[PET-OMat-S (machine-learned potential)] ordered Mg₀.₂₅Cd₀.₇₅Te (Pc): enthalpy of formation = -0.57 eV per atom